Calculated properties

r²SCAN run on ZrTaC (space group Pnma) finished: bulk modulus K = 197 GPa
r²SCAN+rVV10 run on Sc3S4 (space group I4/mmm) finished: bulk modulus K = 92 GPa
r²SCAN+U+rVV10 run on Ti2GeO6 (space group P-31m, No. 162) finished: bulk modulus K = 252 GPa
r²SCAN+rVV10 run on LiEu2Mg (space group P4/mmm, No. 123) finished: bulk modulus K = 19 GPa
r²SCAN+rVV10 run on NaCdBi (space group Pnma, No. 62) finished: bulk modulus K = 32 GPa
r²SCAN run on Sr2Mg7 (space group R-3m, No. 166) finished: bulk modulus K = 30 GPa
r²SCAN run on V16Se15I (space group Cm) finished: bulk modulus K = 81 GPa
r²SCAN run on HfFe6Ge4Si2 (space group P6/mmm, No. 191) finished: bulk modulus K = 154 GPa
r²SCAN run on Ho3Ru2Ge3 (space group Cmcm, No. 63) finished: bulk modulus K = 113 GPa
r²SCAN+rVV10 run on LaCu2Ga2 (space group P4/nmm, No. 129) finished: bulk modulus K = 97 GPa
r²SCAN+rVV10 run on AgSb2Te4 (space group R-3m, No. 166) finished: bulk modulus K = 38 GPa
r²SCAN run on HfSnO3 (space group Pbam, No. 55) finished: bulk modulus K = 105 GPa
r²SCAN run on Sc6Pt5Ga (space group Cmmm, No. 65) finished: bulk modulus K = 132 GPa
r²SCAN+rVV10 run on Ca2YSe3 (space group P-3m1) finished: bulk modulus K = 64 GPa
r²SCAN+U run on In7V8WO28 (space group C2, No. 5) finished: bulk modulus K = 134 GPa
r²SCAN run on TiNiSi-type MnNiSi finished: bulk modulus K = 157 GPa